Mo(110), with half a layer of O in threefold hollows (2×1), surface Mo atom (bonded to 10 Mo, and to O of the adsorbate; 1.2 Å below the adsorbate-free surface's top heavy atom) beside reacted 2,2,6,6-tetramethyl-3,5-heptanedione (enol) (split into C11H19O2 (on Mo) and H (on O)), coverage 0.55 per nm²; PBEsol ΔSCF on r2SCAN+rVV10 geometries (remark: its lab check passed, but had no case like this; other products may be lower); core-level Mo 3d5/2 binding energy (from the Fermi level, calibrated to one measured line) 227.71 eV; core-level Mo 3d5/2 binding-energy shift (relative to the substrate's own line) -0.19 eV
water-induced Ti–O bond scission in aqueous Ti(OH)₃-OTi(OH)₃ (a molecular model of TiO₂), 4 further explicit waters, in pure water, hydrolysis; ωB97M-V/SMD//B3LYP-D4 (remark: this method missed its lab check; the metal has fewer neighbors than in many solids, so may react far more easily than its film; the metal may hold too few waters; ωB97M-V's barriers on metals are below measured ones; forms with a further bridge, which can be much lower, were left out); Gibbs energy barrier at 25 °C (largest rise from the reactants or any minimum reached first) 40.6 kJ/mol; log10 of the Eyring rate per bond in s⁻¹ (25 °C, in pure water) 5.7
bare anatase TiO2(101), surface O atom (bonded to 2 Ti, and to Ga of the adsorbate; level with the adsorbate-free surface's top heavy atom) beside intact adsorbed GaEt3, coverage 0.86 per nm²; r2SCAN ΔSCF on r2SCAN+rVV10 geometries (remark: its lab check passed, but had no case like this); core-level O 1s binding energy (from the vacuum level of the adsorbate-free surface, calibrated to one measured line) 535.71 eV; core-level O 1s binding-energy shift (relative to the substrate's own line) 0.13 eV; initial-state part of the O 1s shift (relative to the substrate's own line) 0.02 eV; final-state (screening) part of the O 1s shift (relative to the substrate's own line) 0.11 eV
H-loss step CHC* → C2* + H* on the ScSi(010) slab (Sc/Si-terminated, bulk cell edges c < a < b); rev-vdW-DF2; C-H distance in the transition state (breaking bond) 1.62 Å; magnitude of the transition state's imaginary frequency (rigid slab) 860 cm-1; net Bader charge on the adsorbate in the transition state -2.29 e; zero-point correction to the forward barrier -0.13 eV
CdTe, iridium incorporated on the cadmium sublattice (Ir_Cd); DD-RSH-CAM (remark: a further charge may be stable); lowest stable charge -1 e
a-GaZnO (Ga:Zn = 5:1), O atom (neighbours Ga at 1.84 Å (which has 4 O), Ga at 1.90 Å (5 O), Ga at 2.05 Å (5 O)), defect-free, quenched sample 8, 1 eV broadening, energy scale calibrated to ZnO's measured peak; r2SCAN with half a core hole (remark: not checked against measurements; a learned potential made the glass); peak cross-section of the O K-edge absorption (1st of 4 peaks) 1.13 Mb; peak cross-section of the O K-edge absorption (2nd of 4 peaks) 1.14 Mb; peak cross-section of the O K-edge absorption (3rd of 4 peaks) 0.80 Mb; peak cross-section of the O K-edge absorption (4th of 4 peaks) 0.42 Mb
InP (space group F4̄3m), ordered alloy with Ga substituting for 1 of 8 In atoms, neutral In7GaP8 cell of symmetry F-43m, in tension along [111], other stresses relaxed; DFT-r2SCAN; transverse strain (along [1-10], at 1% tensile strain) -0.2 %; transverse strain (along [1-10], at 2.5% tensile strain) -0.5 %; transverse strain (along [1-10], at 5% tensile strain) -1.0 %; transverse strain (along [1-10], at 7.5% tensile strain) -1.4 %; transverse strain (along [1-10], at 10% tensile strain) -1.6 %; transverse strain (along [1-10], at 12.5% tensile strain) -1.9 %
bare RuAl(110), O atom (bonded to H and C, and to Ru of the surface) of intact adsorbed phenol, coverage 1.00 per nm²; PBEsol ΔSCF on r2SCAN+rVV10 geometries (remark: its lab check passed, but had no case like this); core-level O 1s binding energy (from the Fermi level, calibrated to one measured line) 533.47 eV
a-SiO₂ capped with 2.1 trimethylsiloxy and 2.1 OH groups per nm², surface C atom (bonded to 3 H, and to C of the adsorbate; 0.1 Å above the adsorbate-free surface's top heavy atom) beside reacted CF3COOH (turned into C3H4F3O2 (with CH3 from the slab, on Si)), coverage 0.69 per nm²; r2SCAN+rVV10 (remark: one small patch, and a learned potential made the glass; the surface is metastable, as it has a lower form; other products may be lower); bond length C-H 1.09 Å; bond length C-C (to the adsorbate) 1.52 Å
C (space group Fd-3m), Mg on C's site next to interstitial C, in its lowest form at each charge; DFT-HSE06; relaxation volume (charge -1, Fermi level at the valence band top) 19.2 Å³; relaxation volume (charge -1, Fermi level at the conduction band bottom) 18.3 Å³; slope of the formation energy with tensile biaxial strain in the (001) plane (charge -1, Fermi level at the valence band top, minimum over orientations) -1194 meV/%; slope of the formation energy with tensile biaxial strain in the (001) plane (charge -1, Fermi level at the valence band top, maximum over orientations) -588 meV/%; slope of the formation energy with tensile strain under uniaxial stress along [110] (charge -1, Fermi level at the valence band top, minimum over orientations) -649 meV/%; slope of the formation energy with tensile strain under uniaxial stress along [110] (charge -1, Fermi level at the valence band top, maximum over orientations) -232 meV/%
a-InZnO (In:Zn = 2:1), In atom (with a share of the trapped electrons; neighbours O at 2.16, 2.16, 2.29 and 2.34 Å; nearest metal In at 3.08 Å; 2.77 Å from the defect) at interstitial H (charge -1; as a hydroxyl; nearest metals Zn at 2.3 Å, In at 2.5 Å, In at 2.7 Å, In at 2.8 Å and In at 2.9 Å); HSE06 on r2SCAN geometries (remark: such values missed their lab check, which had only other elements; a learned potential made the glass; it may ionize in a larger cell; metals trap two of the electrons, and in HSE06 such forms are almost never as stable as charge +1; the sign means little, as η is near 1); quadrupole coupling C_Q of ¹¹⁵In 229 MHz; field-gradient asymmetry η 0.84
GaN, calcium–tin complex (Ca_Ga–Sn_Ga), charge 0; DFT-r2SCAN; Bader charge of Ga (one atom 4.0 Å from the defect's centre) 1.60 e; Bader charge of Ga (one atom 4.1 Å from the defect's centre) 1.62 e; Bader charge of Ga (mean over 2 atoms 4.2 Å from the defect's centre) 1.61 e; Bader charge of N (one atom 4.5 Å from the defect's centre) -1.62 e; Bader charge of Ga (mean over 2 atoms 4.6 Å from the defect's centre) 1.60 e
ordered Hf₀.₅Zr₀.₅O₂ (space group Pc), gallium–titanium complex (Ga_Hf–Ti_Hf), polar orthorhombic phase, Hf and Zr in alternate (001) planes, charge -1; DFT-r2SCAN (remark: such values missed their lab check); initial-state O 1s binding-energy shift from the perfect crystal (one atom 1.0 Å from the defect's centre) 0.12 eV; initial-state O 1s binding-energy shift from the perfect crystal (one atom 1.9 Å from the defect's centre) -0.07 eV; initial-state O 1s binding-energy shift from the perfect crystal (one atom 2.4 Å from the defect's centre) -0.04 eV; initial-state O 1s binding-energy shift from the perfect crystal (one atom 2.5 Å from the defect's centre, the lower in value of 2 sorts there) -0.12 eV; initial-state O 1s binding-energy shift from the perfect crystal (one atom 2.5 Å from the defect's centre, the higher in value of 2 sorts there) 0.04 eV; initial-state O 1s binding-energy shift from the perfect crystal (one atom 2.8 Å from the defect's centre, the lower in value of 2 sorts there) -0.40 eV
cubic Cu (space group Fm3̄m), nickel atoms randomly occupying copper lattice sites, 5.8 per 100 lattice sites; DFT-PBEsol; density of states at the Fermi level 0.32 states/(eV atom)
hexagonal La₂O₃, yttrium–vacancy complex (Y_La–V_O), in its lowest form at each charge; DFT-r2SCAN (remark: the supercell may bias an open shell's anisotropy; not checked against measurements); slope of the formation energy with tensile biaxial strain in the (001) plane (charge +1, Fermi level at the valence band top) 34 meV/%; slope of the formation energy with tensile strain under uniaxial stress along [100] (charge +1, Fermi level at the valence band top, minimum over orientations) 1 meV/%; slope of the formation energy with tensile strain under uniaxial stress along [100] (charge +1, Fermi level at the valence band top, maximum over orientations) 17 meV/%
baddeleyite (ZrO₂), aluminum–tantalum complex (Al_Zr–Ta_Zr), in its lowest form at each charge; DFT-HSE06 (remark: the supercell may bias an open shell's anisotropy; not checked against measurements); slope of the formation energy with tensile biaxial strain in the (001) plane (charge -1, Fermi level at the valence band top) 211 meV/%; slope of the formation energy with tensile strain under uniaxial stress along [100] (charge -1, Fermi level at the valence band top) 10 meV/%